Computed values

| Compound | Space group | Case | Method | net magnetization [μB/atom] |
|---|---|---|---|---|
| Cs2NaMnH6 | P-3m1 | (11-20) surface, 9.3 Å film | r2SCAN+rVV10 | 0.20 |
| MnNi5 | Cmmm | (010) surface, 20.9 Å film | HSEsol | 1.30 |
| TaMoFe4 | P-3m1 | (10-10) surface, 4.0 Å film | PBEsol+SOC | 1.07 |
| Fe6Pd8CoNi | Cmmm | - | HISS | 1.58 |